Within r2SCAN, Sr$_{2}$Cu$_{12}$Zn$_{5}$ (No. 166) is found to have an ε$_{1}$ at 633 nm of -17 and an ε″(633 nm) of 8.7.